Simulation summary

Task: estimate the PBEsol result for ScInS2 in #194.
Answer: formation energy per atom -1.36 eV atom⁻¹